Calculated properties

[r²SCAN] monoclinic CdZn3TeSe3 [Pm, #6]: atomic volume = 25.6 Å^3/atom